Computed values

formula & symmetry & case & functional & result \\
\hline
W$_{2}$Nb$_{2}$S$_{5}$Se$_{3}$ & No. 6 & Te-for-Se substitution (site 1 of 3), 1-in-6 replacement & r²SCAN+D3(BJ) & energy of substitution 0.92 eV \\
CuYSi & No. 47 & neutral vacant Cu site, simulation box of 24 atoms & DFT-PBEsol & mean radial displacement of the defect's first coordination shell (positive outward) -0.001 angstrom; largest host-atom relaxation distance 0.052 angstrom \\
Cd2STe & P3m1 & As substituting for S (site 2 of 3), 1 in 9 & DFT-PBEsol & energy of substitution 1.70 eV \\
V5W4 & I4/mmm & Mn substituting for V (8-fold site), 1 in 15 & MVS & N(E) within ~0.4 eV of E$_{F}$ 0.899 states/eV per atom \\